Relaxed structures from a DFT study of interstitial Au in InAl3P4 (P-43m)

They can include metastable forms and reference structures, such as a clean host or a free molecule. Learned potentials proposed many of the starting structures, and made any amorphous part.

A periodic cell (Al36AuIn12P48, charge +2, atomic moments summing to 0.6 μB), relaxed in r2SCAN with forces of up to 0.14 eV/Å left:
97
Lattice="5.5794 11.1589 5.5794 5.5794 5.5794 -11.1589 -5.5794 11.1589 -5.5794" pbc="T T T"
Al 0.005 13.969 -13.974
P 1.471 15.284 -12.639
P 4.085 18.256 -12.636
P 4.125 23.803 -12.61
Al 2.829 13.844 -11.343
Al 2.802 8.379 -11.155
In 0.025 16.73 -11.154
Al 2.796 19.605 -11.154
P 4.485 15.004 -10.074
P 4.146 9.708 -9.706
P 1.468 12.603 -9.711
P -1.457 15.303 -9.706
P 7.054 18.239 -9.68
P 1.38 18.324 -9.719
P 4.13 20.908 -9.699
Au 2.548 14.892 -8.814
Al 2.81 5.596 -8.367
Al 0.019 8.379 -8.367
Al 5.595 8.382 -8.361
Al 2.816 11.145 -8.366
Al -0.089 13.937 -8.352
Al 5.699 13.872 -8.379
Al 5.589 19.59 -8.378
Al 2.783 22.355 -8.368
Al -2.798 11.174 -8.35
Al 2.558 17.176 -8.094
P 4.118 23.817 -7.052
P 4.153 7.037 -7.03
P 1.476 9.705 -7.036
P 7.032 9.736 -7.034
P -1.469 12.593 -7.002
P 4.118 12.655 -7.045
P 7.042 15.299 -7.043
P 1.454 20.908 -7.018
P 7.051 20.88 -7.031
P 4.176 18.31 -6.934
P 1.29 15.267 -6.829
Al 2.786 2.814 -5.582
In 0.006 5.609 -5.591
Al -2.779 8.391 -5.578
Al 2.812 8.376 -5.59
In 0.025 11.152 -5.573
In 5.592 11.206 -5.578
Al -2.782 13.968 -5.577
Al 8.377 13.976 -5.575
In 5.6 16.729 -5.555
In 5.543 22.331 -5.63
Al 2.802 13.945 -5.502
In -0.122 16.936 -5.485
Al 2.788 19.628 -5.518
P 4.104 9.761 -4.153
P 1.477 7.051 -4.14
P -1.443 9.714 -4.12
P -4.111 12.642 -4.118
P 1.449 12.611 -4.096
P 7.037 12.649 -4.121
P -1.437 15.287 -4.118
P 4.13 15.307 -4.101
P 9.713 15.309 -4.133
P 7.051 18.207 -4.12
P 1.475 18.252 -4.086
P 4.152 20.914 -4.089
Al 0.014 2.801 -2.798
Al 2.78 5.594 -2.795
Al 0.025 8.386 -2.812
Al 5.533 8.491 -2.786
Al -2.782 11.174 -2.806
Al 2.799 11.185 -2.786
Al 0.02 13.977 -2.782
Al 5.592 13.975 -2.775
Al -2.748 16.733 -2.768
Al 2.794 16.76 -2.77
Al 0 19.574 -2.762
P -1.396 6.941 -1.562
P 1.476 4.121 -1.465
P 4.086 7.111 -1.497
P 1.465 9.731 -1.469
P 4.128 12.635 -1.463
P 7.047 15.31 -1.455
P 4.127 18.224 -1.46
P 1.456 15.307 -1.444
P 1.455 20.887 -1.432
In 0.055 11.316 -0.079
In 0.004 0.041 0.003
In 0.029 5.569 0
Al 2.786 8.419 0.007
In 5.576 11.208 0.016
Al 2.801 13.966 -0.011
In 0.009 16.781 -0.002
P 1.54 6.981 1.433
P 4.152 15.275 1.421
P 4.132 9.731 1.459
P 7.058 12.632 1.462
P 1.474 18.211 1.455
Al 2.791 16.7 2.728
Al 2.802 11.179 2.794
P 4.128 12.643 4.116

A periodic cell (Al36AuIn12P48, charge +2, atomic moments summing to 0.5 μB), relaxed in r2SCAN:
97
Lattice="5.5794 11.1589 5.5794 5.5794 5.5794 -11.1589 -5.5794 11.1589 -5.5794" pbc="T T T"
P 1.478 15.264 -12.629
Al 2.678 19.493 -11.338
Al 2.788 13.925 -11.159
In -0.03 16.669 -11.209
Al 2.867 8.36 -11.118
In -0.03 11.171 -11.141
In 5.567 16.744 -11.143
P 3.839 21.265 -10.069
P 4.156 9.722 -9.691
P 1.452 12.611 -9.699
P -1.457 15.273 -9.7
P 4.131 15.259 -9.709
P 1.425 18.171 -9.7
Au 3.677 19.314 -8.855
Al 5.568 8.351 -8.392
Al -2.785 11.146 -8.351
Al 2.785 11.152 -8.37
Al -0.018 13.925 -8.367
Al 5.586 13.928 -8.374
Al 2.762 16.615 -8.35
Al 2.676 22.448 -8.375
Al 5.585 25.101 -8.374
Al 2.816 5.569 -8.345
Al 0.011 8.372 -8.348
Al 5.972 19.273 -8.086
P 6.964 9.765 -7.082
P 7.092 15.245 -7.07
P 4.135 7.045 -7.022
P 1.47 9.7 -7.027
P -1.462 12.607 -7.033
P 4.104 12.629 -7.049
P 1.404 15.256 -7.009
P 1.48 20.851 -7.047
P 4.118 23.779 -7.047
P 4.094 18.036 -6.866
P 7.118 20.905 -6.947
Al 2.786 2.788 -5.573
In 0.015 5.604 -5.567
Al -2.76 8.377 -5.574
Al 2.792 8.372 -5.565
In -5.549 11.158 -5.573
In 0.013 11.165 -5.585
In 5.542 11.196 -5.563
Al -2.781 13.944 -5.577
Al 2.783 13.946 -5.584
Al 8.404 13.947 -5.569
In -0.021 16.754 -5.566
In 5.759 16.621 -5.489
Al 2.776 19.538 -5.506
P 1.471 7.039 -4.109
P -1.43 9.705 -4.128
P 4.121 9.715 -4.119
P -4.107 12.616 -4.112
P 1.471 12.615 -4.123
P 6.955 12.714 -4.138
P -1.452 15.276 -4.117
P 4.106 15.31 -4.139
P 9.724 15.288 -4.117
P 1.443 18.188 -4.102
P 7.08 18.212 -4.09
P 4.138 20.86 -4.105
Al 0.032 2.784 -2.782
Al -2.733 5.581 -2.79
Al 2.795 5.577 -2.785
Al 0.017 8.379 -2.787
Al 5.549 8.381 -2.78
Al -2.776 11.141 -2.81
Al 2.786 11.162 -2.78
Al 0.014 13.948 -2.808
Al 5.548 14.01 -2.768
Al -2.772 16.749 -2.809
Al 2.803 16.755 -2.79
Al 0.016 19.547 -2.796
P 1.472 4.12 -1.451
P -1.434 7.046 -1.454
P 4.117 7.04 -1.457
P -1.446 12.608 -1.483
P 4.134 12.617 -1.462
P 1.506 15.246 -1.473
P -1.448 18.222 -1.484
P 4.13 18.196 -1.455
P 1.449 9.722 -1.441
P 7.038 15.297 -1.437
P 1.467 20.851 -1.443
In 0.146 16.825 -0.122
In 0.025 5.588 -0.008
Al 2.791 8.378 -0.009
In 5.604 11.177 -0.007
Al 2.85 13.957 0.009
P 4.17 9.687 1.417
P 1.568 12.541 1.447
P 1.473 7.047 1.453
P 7.056 12.604 1.464
P 4.158 15.28 1.467
P 1.494 18.196 1.478
Al 2.893 11.107 2.79
P 4.15 12.611 4.128

A periodic cell (Al18AuIn6P24, charge +1), relaxed in r2SCAN:
49
Lattice="-5.5794 -5.5794 5.5794 -5.5794 5.5794 5.5794 -5.5794 0 -11.1589" pbc="T T T"
P -7.014 1.493 -7.045
Al -8.294 -2.742 -5.591
In -5.554 0.032 -5.605
Al -8.346 2.834 -5.602
Au -11.107 -2.725 -5.494
P -9.613 -4.143 -4.08
P -7.017 -1.393 -4.137
P -9.678 1.517 -4.138
Al -2.82 -0.013 -2.86
Al -5.578 -2.758 -2.82
Al -11.143 -2.738 -2.751
Al -8.35 0.052 -2.809
Al -11.145 2.835 -2.807
P -7.02 -4.084 -1.474
P -9.679 -1.4 -1.48
P -4.129 -1.424 -1.486
P -12.586 1.499 -1.469
P -7.019 1.499 -1.483
P -9.69 4.144 -1.467
Al -8.361 -2.751 -0.03
In -11.137 0.037 -0.021
In -5.578 0.032 -0.04
Al -8.357 2.809 -0.023
P -9.689 -4.085 1.42
P -12.58 -1.432 1.421
P -7.046 -1.396 1.416
P -1.467 -1.427 1.448
P -9.702 1.5 1.43
P -4.135 1.496 1.415
P -7.024 4.157 1.413
Al -5.585 -2.728 2.702
Al -2.745 0.11 2.724
Al -5.578 2.835 2.746
Al -11.14 -2.766 2.76
Al -13.868 -0.042 2.827
Al -8.375 0.048 2.75
P -4.067 -1.382 4.036
P -7.068 -4.102 4.052
P -9.705 -1.401 4.076
P -7.055 1.522 4.074
Al -8.427 -2.733 5.543
In -11.152 0.032 5.547
In -5.582 0.161 5.546
Al -8.38 2.839 5.548
In -5.565 5.515 5.555
P -9.713 1.502 6.992
P -7.112 -1.364 7.066
Al -8.413 0.126 8.396
P -9.677 -1.432 9.657

A periodic cell (Al18AuIn6P24, charge +1), relaxed in r2SCAN:
49
Lattice="-5.5794 -5.5794 5.5794 -5.5794 5.5794 5.5794 -5.5794 0 -11.1589" pbc="T T T"
Al -8.363 -0.013 -8.368
P -9.695 -1.456 -7.034
P -7.034 1.452 -7.048
Al -8.376 -2.801 -5.598
In -11.13 -0.012 -5.568
In -5.574 0.001 -5.62
Al -8.366 2.778 -5.589
P -9.725 -4.125 -4.166
P -7.062 -1.423 -4.175
P -12.582 -1.442 -4.098
P -9.696 1.459 -4.123
Al -11.148 -2.811 -2.794
Al -5.619 -2.66 -2.829
Al -13.933 -0.011 -2.772
Al -8.377 0.003 -2.798
Al -2.81 0.015 -2.766
Al -5.575 2.747 -2.81
Al -11.167 2.781 -2.814
P -7.162 -4.09 -1.452
P -15.277 -1.457 -1.455
P -9.679 -1.485 -1.477
P -4.126 -1.451 -1.455
P -7.027 1.444 -1.47
P -12.617 1.463 -1.472
P -9.712 4.127 -1.495
In -11.159 -0.021 -0.088
Al -8.322 2.848 -0.084
In -5.56 0.017 -0.01
Al -8.398 -2.752 0.063
P -9.641 1.465 1.316
P -9.706 -4.151 1.441
P -12.6 -1.455 1.44
P -6.972 -1.482 1.436
P -4.121 1.443 1.469
P -7.084 4.067 1.52
Al -14 0 2.737
Al -5.563 -2.799 2.824
Al -8.221 -0.026 2.759
Al -5.554 2.763 2.82
Au -10.712 0.456 3.252
P -7.039 -4.128 4.133
P -9.64 -1.572 4.139
P -7.009 1.443 4.145
Al -8.373 2.777 5.568
In -5.593 5.555 5.569
Al -8.304 -2.818 5.665
In -11.187 -0.04 5.827
P -7.048 4.113 7.024
P -9.673 1.466 7.076

A periodic cell (Al18AuIn6P24, atomic moments summing to 0.5 μB), relaxed in r2SCAN with forces of up to 0.15 eV/Å left:
49
Lattice="-5.5794 -5.5794 5.5794 -5.5794 5.5794 5.5794 -5.5794 0 -11.1589" pbc="T T T"
P -7.028 -1.462 -9.655
Al -8.288 0.115 -8.4
P -9.61 -1.345 -7.077
P -6.978 1.508 -7.02
In -5.567 0.007 -5.568
In -11.136 0.116 -5.553
Au -11.133 -2.799 -5.528
Al -8.355 -2.762 -5.526
Al -8.324 2.805 -5.549
In -11.127 5.503 -5.545
P -7.017 -1.431 -4.089
P -9.655 1.494 -4.073
P -9.58 -4.214 -3.999
P -12.667 -1.326 -4.021
Al -11.114 -2.756 -2.779
Al -2.835 -0.102 -2.838
Al -8.328 0.018 -2.753
Al -13.989 0.128 -2.686
Al -11.14 2.797 -2.746
P -7.002 -4.14 -1.407
P -15.238 -1.464 -1.44
P -4.14 -1.483 -1.428
P -9.658 -1.438 -1.435
P -12.589 1.498 -1.381
P -6.99 1.459 -1.427
P -9.685 4.095 -1.392
Al -8.342 -2.789 0.026
In -11.125 0.001 0.025
In -5.549 0.001 0.034
Al -8.337 2.763 0.029
P -4.095 1.497 1.449
P -9.675 -4.139 1.463
P -12.538 -1.485 1.485
P -7.03 -1.432 1.485
P -9.689 1.462 1.485
P -6.996 4.102 1.45
Al -11.096 -2.806 2.825
Al -5.586 -2.755 2.832
Al -8.358 0.019 2.81
Al -11.164 2.776 2.811
Al -5.549 2.8 2.807
Al -13.838 -0.112 2.9
P -7.094 -4.214 4.072
P -9.662 -1.438 4.146
P -7.034 1.497 4.132
Al -8.325 -2.759 5.596
In -11.11 0.005 5.621
Al -8.361 2.806 5.613
P -9.712 1.511 7.079

A periodic cell (Al18AuIn6P24, atomic moments summing to 0.4 μB), relaxed in r2SCAN:
49
Lattice="-5.5794 -5.5794 5.5794 -5.5794 5.5794 5.5794 -5.5794 0 -11.1589" pbc="T T T"
Al -8.371 -0.056 -8.363
P -9.711 -1.475 -7.024
P -7.001 1.283 -6.99
Al -8.346 -2.747 -5.563
In -5.508 -0.068 -5.508
Al -8.416 2.724 -5.401
P -9.622 -4.187 -4.152
P -7.02 -1.464 -4.079
P -9.742 1.39 -4.033
Al -10.982 -2.847 -2.824
Al -2.778 -0.021 -2.786
Al -11.163 2.825 -2.763
Al -8.322 -0.021 -2.733
Al -5.549 2.763 -2.74
Au -12.95 -1.821 -1.783
P -4.12 -1.465 -1.464
P -7.016 -4.134 -1.427
P -9.605 -1.488 -1.421
P -7.006 1.44 -1.417
P -12.618 1.532 -1.444
P -9.672 4.104 -1.44
Al -8.318 -2.809 0.046
In -11.222 -0.085 -0.049
In -5.551 -0.019 0.022
In -0.045 0.031 0.041
Al -8.376 2.746 0.016
P -9.741 1.41 1.434
P -7.05 4.101 1.447
P -9.676 -4.13 1.485
P -7.022 -1.445 1.483
P -4.105 1.446 1.481
P -12.6 -1.489 1.563
Al -5.601 -2.783 2.813
Al -13.911 -0.021 2.844
Al -8.395 -0.007 2.783
Al -11.148 2.756 2.799
Al -5.615 2.761 2.776
P -7.043 -4.138 4.12
P -9.693 -1.465 4.14
P -7.065 1.444 4.111
P -4.264 4.117 4.158
In -5.551 0.039 5.529
Al -8.376 -2.815 5.567
In -11.168 -0.037 5.579
Al -8.369 2.793 5.558
P -6.995 -1.455 6.909
P -9.757 1.498 6.995
P -7.042 4.102 7.027
Al -8.418 0.135 8.33

A periodic cell (Al18AuIn6P24, charge -1), relaxed in r2SCAN with forces of up to 0.15 eV/Å left:
49
Lattice="-5.5794 -5.5794 5.5794 -5.5794 5.5794 5.5794 -5.5794 0 -11.1589" pbc="T T T"
Al -8.367 0 -8.307
P -7.089 1.484 -6.969
Al -8.395 -2.752 -5.564
Al -8.498 2.866 -5.641
In -5.633 0.064 -5.497
P -9.821 -3.999 -4.117
P -12.636 -1.4 -4.073
P -7.081 -1.435 -4.074
P -9.764 1.488 -4.137
Al -5.624 -2.805 -2.754
Al -8.535 -0.063 -2.783
Al -2.739 -0.045 -2.804
Al -11.204 2.848 -2.797
Al -11.262 -2.749 -2.739
Au -6.993 2.894 -2.747
Al -4.715 2.168 -2.148
P -7.065 -4.119 -1.455
P -4.067 -1.554 -1.5
P -12.636 1.516 -1.462
P -9.769 -1.527 -1.407
P -9.783 4.202 -1.446
P -7.408 1.213 -1.209
In -5.265 0.244 -0.228
Al -8.271 -2.722 0.025
In -11.119 0.073 -0.044
Al -8.509 2.814 0.051
P -12.921 -1.107 1.189
P -9.532 -4.172 1.366
P -1.488 -1.419 1.442
P -6.892 -1.331 1.358
P -7.019 4.084 1.398
P -9.762 1.464 1.519
P -4.051 1.494 1.571
Al -8.264 0.043 2.728
Al -5.615 -2.748 2.754
Al -14.088 0.139 2.773
Al -5.593 2.798 2.761
P -7.037 -4.1 4.113
P -4.146 -1.455 4.131
P -7.001 1.486 4.116
P -9.517 -1.329 4.176
In -11.159 -0.008 5.537
In -5.599 -5.541 5.58
Al -8.346 -2.779 5.626
In -5.607 -0.006 5.575
Al -8.372 2.757 5.579
P -9.741 1.472 7.028
Al -8.402 0.058 8.373
P -9.787 -1.395 9.64

A periodic cell (Al18AuIn6P24, charge -1), relaxed in r2SCAN with forces of up to 0.13 eV/Å left:
49
Lattice="-5.5794 -5.5794 5.5794 -5.5794 5.5794 5.5794 -5.5794 0 -11.1589" pbc="T T T"
Al -8.383 0.036 -8.285
P -6.85 1.65 -7.21
Al -8.358 -2.703 -5.651
Au -8.365 -0.052 -5.665
In -5.535 0.044 -5.633
Al -8.33 2.759 -5.643
P -9.644 -4.09 -4.212
P -9.791 1.596 -4.082
P -6.86 -1.56 -4.047
Al -11.02 -2.641 -2.95
Al -8.296 0.05 -2.894
Al -2.826 -0.023 -2.821
Al -11.231 2.895 -2.749
P -7.034 -4.168 -1.463
P -9.63 -1.367 -1.547
P -12.631 1.477 -1.479
P -6.99 1.486 -1.499
P -9.675 4.151 -1.485
P -4.1 -1.482 -1.44
Al -8.381 -2.774 -0.082
In -11.149 0.006 -0.068
In -5.563 0.007 -0.023
Al -8.357 2.787 -0.043
P -9.682 -4.093 1.423
P -7.061 -1.469 1.371
P -12.595 -1.448 1.402
P -9.659 1.419 1.414
P -7.046 4.119 1.428
P -1.489 -1.385 1.469
P -4.127 1.464 1.456
Al -5.721 -2.938 2.639
Al -11.132 -2.763 2.743
Al -13.936 0.01 2.722
Al -8.336 -0.007 2.753
Al -5.577 2.812 2.76
Al -11.053 2.674 2.86
P -4.31 -1.617 3.931
P -7.092 -4.186 4.102
P -9.669 -1.465 4.082
P -7.046 1.501 4.08
In -11.156 -0.052 5.533
In -5.606 0.018 5.491
Al -8.367 -2.803 5.562
Al -8.354 2.803 5.599
P -7.034 -1.411 6.964
P -9.712 1.404 6.968
Al -8.365 0.006 8.343
P -9.696 -1.447 9.677
In -11.147 0.005 11.148

A periodic cell (Al18AuIn6P24, charge +3), relaxed in r2SCAN with forces of up to 0.11 eV/Å left:
49
Lattice="-5.5794 -5.5794 5.5794 -5.5794 5.5794 5.5794 -5.5794 0 -11.1589" pbc="T T T"
Al -8.345 -0.028 -8.382
P -9.672 -1.47 -7.059
P -7.01 1.413 -7.054
Al -8.485 2.661 -5.766
Al -8.363 -2.776 -5.572
In -5.584 -0.002 -5.544
P -9.774 -4.033 -4.137
P -7.012 -1.477 -4.12
P -12.614 -1.421 -4.086
P -9.751 1.418 -4.096
Au -7.574 2.585 -3.317
Al -11.207 -2.761 -2.777
Al -5.579 -2.784 -2.766
Al -8.381 -0.15 -2.768
Al -2.7 -0.038 -2.773
Al -13.928 0.056 -2.802
Al -11.184 2.843 -2.788
Al -5.222 2.528 -2.514
P -4.057 -1.486 -1.479
P -12.616 1.512 -1.473
P -7.011 -4.112 -1.434
P -9.718 -1.526 -1.418
P -9.695 4.135 -1.441
P -7.094 1.324 -1.316
In -11.029 0.12 -0.127
Al -8.328 -2.788 0.027
In -5.396 -0.11 0.085
Al -8.383 2.827 0.075
P -12.891 -1.02 1.158
P -9.606 -4.198 1.453
P -7.023 -1.441 1.467
P -9.704 1.467 1.5
P -4.067 1.475 1.474
P -6.973 4.111 1.46
Al -5.564 -2.797 2.788
Al -8.326 0.018 2.788
Al -5.554 2.761 2.788
Al -14.081 0.158 2.852
P -7.024 -4.104 4.129
P -6.992 1.461 4.137
P -9.625 -1.42 4.184
In -5.598 -0.102 5.521
In -5.607 -5.538 5.597
Al -8.301 -2.778 5.622
In -11.143 0.01 5.589
Al -8.337 2.772 5.585
P -9.697 1.47 7.028
P -7.026 4.131 7.015
P -9.709 -1.372 9.701

A periodic cell (Al18AuIn6P24, charge +1), relaxed in r2SCAN with forces of up to 0.10 eV/Å left:
49
Lattice="-5.5794 -5.5794 5.5794 -5.5794 5.5794 5.5794 -5.5794 0 -11.1589" pbc="T T T"
Al -8.339 -0.001 -8.359
P -9.674 -1.459 -7.042
P -7.047 1.466 -7.018
Al -8.501 2.849 -5.749
In -11.148 -5.572 -5.574
Al -8.364 -2.782 -5.569
In -5.59 0.021 -5.551
P -9.782 -4.035 -4.129
P -7.021 -1.461 -4.117
P -12.606 -1.408 -4.078
P -9.733 1.464 -4.121
Au -7.441 2.537 -3.232
Al -11.202 -2.757 -2.761
Al -8.378 -0.077 -2.771
Al -2.7 -0.041 -2.775
Al -11.192 2.817 -2.788
Al -5.179 2.54 -2.485
P -7.03 -4.128 -1.457
P -4.064 -1.5 -1.488
P -12.614 1.481 -1.454
P -9.707 4.142 -1.46
P -9.7 -1.494 -1.427
P -7.037 1.28 -1.238
In -11.064 0.06 -0.051
Al -8.316 -2.785 0.013
Al -8.396 2.804 0.037
In -5.404 -0.149 0.099
P -12.934 -1.101 1.102
P -1.452 -1.441 1.44
P -7.017 4.11 1.419
P -9.586 -4.194 1.452
P -7.009 -1.468 1.486
P -9.695 1.459 1.491
P -4.079 1.459 1.469
Al -5.605 2.77 2.731
Al -5.56 -2.802 2.815
Al -8.32 0.019 2.785
Al -14.048 0.117 2.777
Al -11.164 2.782 2.798
P -7.023 -4.117 4.144
P -6.999 1.452 4.122
P -9.592 -1.406 4.209
In -5.572 -0.047 5.55
Al -8.292 -2.781 5.641
In -11.156 0.013 5.584
Al -8.333 2.772 5.577
P -9.704 1.481 7.02
Al -8.383 0.046 8.365
P -9.808 -1.411 9.582

A periodic cell (Al18AuIn6P24, charge +2, atomic moments summing to 0.5 μB), relaxed in r2SCAN with forces of up to 0.11 eV/Å left:
49
Lattice="-5.5794 -5.5794 5.5794 -5.5794 5.5794 5.5794 -5.5794 0 -11.1589" pbc="T T T"
P -7.097 1.428 -7.044
In -5.409 0.15 -5.755
Al -8.418 -2.859 -5.739
Al -8.37 2.814 -5.596
P -6.554 -1.807 -4.609
P -9.757 1.515 -4.155
P -9.706 -4.137 -4.142
Au -8.168 -2.034 -2.98
Al -11.253 -2.831 -2.817
Al -2.76 -0.013 -2.763
Al -11.187 2.855 -2.822
Al -8.616 0.32 -2.542
P -12.612 1.418 -1.556
P -7.014 -4.133 -1.457
P -9.638 4.111 -1.517
P -4.086 -1.452 -1.434
P -6.996 1.515 -1.408
P -9.841 -1.55 -1.325
In -5.57 -0.022 -0.002
Al -8.326 2.854 0.027
Al -8.346 -2.825 0.085
In -11.221 0.136 0.061
P -12.581 -1.465 1.417
P -1.473 -1.424 1.442
P -9.594 1.415 1.444
P -4.139 1.453 1.44
P -9.694 -4.15 1.505
P -7.008 -1.466 1.454
P -7.012 4.147 1.481
Al -13.905 -0.014 2.745
Al -11.14 -2.765 2.78
Al -5.573 -2.813 2.782
Al -8.313 -0.043 2.816
Al -2.83 -0.01 2.757
Al -10.992 2.721 2.833
Al -5.577 2.771 2.79
P -7.034 -4.114 4.117
P -9.693 -1.458 4.116
P -4.148 -1.447 4.096
P -7.022 1.447 4.13
P -4.124 4.116 4.112
In -5.605 5.558 5.532
Al -8.383 -2.814 5.564
In -11.112 -0.025 5.606
In -5.586 -0.019 5.577
Al -8.346 2.774 5.586
P -7.046 -1.476 7.001
P -9.685 1.458 7.034
Al -8.392 -0.056 8.319

A periodic cell (Al36AuIn12P48, charge +1), relaxed in r2SCAN:
97
Lattice="5.5794 11.1589 5.5794 5.5794 5.5794 -11.1589 -5.5794 11.1589 -5.5794" pbc="T T T"
P 1.455 18.217 -15.261
Al -0.006 13.968 -13.945
Al 2.785 16.746 -13.945
P 1.464 15.287 -12.608
P 4.082 18.248 -12.619
P 4.109 23.796 -12.603
Al 2.825 13.84 -11.305
In -0.017 11.191 -11.16
In 5.573 11.173 -11.154
Al 2.79 19.6 -11.151
In 5.578 22.359 -11.154
In 5.564 5.618 -11.138
Al 2.781 8.384 -11.146
In -0.001 16.727 -11.149
P 4.54 14.932 -10.118
P 4.118 9.719 -9.695
P 1.466 12.646 -9.692
P -1.47 15.301 -9.69
P 7.036 18.244 -9.665
P 1.35 18.337 -9.731
P 4.12 20.911 -9.695
P 7.032 23.791 -9.691
Au 2.914 14.964 -8.509
Al 2.783 5.589 -8.362
Al -0.001 8.377 -8.36
Al 5.571 8.383 -8.36
Al 2.783 11.156 -8.359
Al 5.724 13.843 -8.4
Al 8.363 16.753 -8.357
Al 5.577 19.599 -8.363
Al 2.778 22.349 -8.352
Al -2.818 11.18 -8.336
Al -0.076 13.941 -8.346
Al 2.488 17.232 -8.063
P 4.129 7.037 -7.031
P 1.452 9.707 -7.028
P 7.018 9.728 -7.029
P -1.49 12.613 -7.006
P 4.113 12.649 -7.042
P 7.027 15.29 -7.038
P 9.687 18.217 -7.029
P 1.435 20.909 -7.008
P 7.033 20.891 -7.016
P 4.112 23.806 -7.03
P 4.147 18.344 -6.919
P 1.255 15.267 -6.83
Al 2.776 2.81 -5.571
In -0.005 5.607 -5.577
Al -2.802 8.389 -5.563
Al 2.792 8.372 -5.586
In -0.006 11.161 -5.574
In 5.591 11.195 -5.568
Al -2.805 13.965 -5.567
Al 8.364 13.972 -5.565
In 5.569 16.731 -5.573
Al 2.772 13.943 -5.497
In -0.12 16.931 -5.458
Al 2.775 19.647 -5.495
P 4.091 9.76 -4.154
P 1.461 7.056 -4.126
P -1.46 9.717 -4.115
P 1.436 12.601 -4.09
P 7.03 12.646 -4.108
P -1.435 15.27 -4.112
P 4.11 15.307 -4.102
P 9.7 15.303 -4.117
P 7.027 18.2 -4.121
P 1.467 18.265 -4.066
P 4.138 20.928 -4.069
Al -0.006 2.8 -2.782
Al 2.768 5.593 -2.784
Al 0.002 8.38 -2.797
Al 5.515 8.489 -2.782
Al 2.785 11.166 -2.785
Al 0.013 13.963 -2.772
Al 5.574 13.971 -2.774
Al -2.741 16.699 -2.761
Al 2.784 16.76 -2.761
Al -0.019 19.575 -2.745
P -1.439 6.941 -1.569
P 4.084 7.104 -1.484
P 1.457 9.73 -1.465
P 4.11 12.63 -1.464
P 1.45 4.133 -1.449
P 1.448 15.306 -1.439
P 7.026 15.303 -1.445
P 4.112 18.224 -1.444
P 1.437 20.892 -1.421
In 0.058 11.299 -0.062
Al 2.774 8.408 0.011
In 5.559 11.206 0.023
Al 2.788 13.956 -0.007
P 1.566 6.944 1.44
P 4.136 15.265 1.422
P 4.116 9.729 1.466
P 7.036 12.638 1.473
Al 2.78 16.689 2.728

A periodic cell (Al36AuIn12P48, charge -1), relaxed in r2SCAN:
97
Lattice="5.5794 11.1589 5.5794 5.5794 5.5794 -11.1589 -5.5794 11.1589 -5.5794" pbc="T T T"
Al 0.021 13.961 -13.949
P 1.484 15.284 -12.612
P 4.106 23.78 -12.611
Al 2.844 13.865 -11.257
Al 2.795 8.37 -11.162
Al -2.774 13.955 -11.158
Al 2.813 19.597 -11.205
In 5.593 5.623 -11.134
In 0.033 16.731 -11.135
P 4.439 15.04 -10.014
P 1.406 18.359 -9.81
P 4.142 9.698 -9.712
P 1.481 12.601 -9.733
P -1.437 15.274 -9.691
P 4.141 20.895 -9.711
Al 2.805 5.588 -8.371
Al 0.009 8.383 -8.378
Al 5.603 8.377 -8.361
Al 2.808 11.153 -8.378
Al -0.061 13.831 -8.372
Al 5.676 13.867 -8.406
Au 2.824 15.408 -8.418
Al 5.63 19.592 -8.384
Al 2.793 22.332 -8.361
Al 2.122 17.643 -7.685
P 7.065 9.743 -7.078
P 4.156 12.608 -7.05
P 4.149 7.03 -7.036
P 1.472 9.704 -7.041
P -1.513 12.567 -7.012
P 7.035 15.281 -7.046
P 4.238 18.369 -6.961
P 1.46 20.889 -7.03
P 7.081 20.895 -7.046
P 4.138 23.789 -7.042
P 1.222 14.983 -6.8
In 0.16 17.028 -5.73
In 0.021 5.596 -5.591
Al -2.778 8.376 -5.578
Al 2.82 8.378 -5.589
In 0.014 11.16 -5.582
In 5.616 11.156 -5.591
Al 8.371 13.96 -5.579
In 5.566 16.735 -5.599
In 5.585 22.31 -5.592
Al 2.801 13.841 -5.513
Al -2.736 13.993 -5.549
Al 2.777 19.558 -5.531
P -1.336 15.369 -4.211
P 1.486 7.04 -4.144
P -1.441 9.703 -4.123
P 4.127 9.738 -4.146
P -4.09 12.646 -4.112
P 1.456 12.564 -4.064
P 7.047 12.63 -4.123
P 4.115 15.284 -4.131
P 9.718 15.292 -4.125
P 7.039 18.191 -4.128
P 4.128 20.904 -4.094
P 1.485 18.26 -3.997
Al 0.012 2.784 -2.792
Al 2.777 5.566 -2.789
Al 0.034 8.373 -2.807
Al 5.553 8.401 -2.782
Al 2.808 11.133 -2.785
Al -2.771 11.166 -2.79
Al 0.007 13.992 -2.836
Al 5.589 13.961 -2.799
Al -2.704 16.694 -2.836
Al 2.796 16.737 -2.763
Al 2.762 22.302 -2.765
Al -0.016 19.549 -2.734
P 1.466 4.103 -1.454
P -1.413 6.975 -1.547
P 4.021 7.096 -1.497
P 1.473 9.718 -1.465
P 4.133 12.619 -1.478
P -1.452 12.669 -1.495
P 7.05 15.287 -1.461
P 4.14 18.209 -1.46
P 1.46 15.283 -1.45
P 1.437 20.874 -1.418
In 0.057 11.267 -0.076
In 0.022 5.579 -0.011
Al 2.762 8.382 0.006
In 5.585 11.181 -0.002
Al 2.807 13.941 -0.022
In 0.014 16.767 -0.012
P 1.536 6.968 1.447
P 4.155 15.262 1.415
P 4.132 9.708 1.452
P 1.483 12.64 1.461
P 7.05 12.619 1.458
P 1.475 18.201 1.454
Al 2.825 16.713 2.735
Al 2.796 11.153 2.786
P 4.124 12.619 4.117
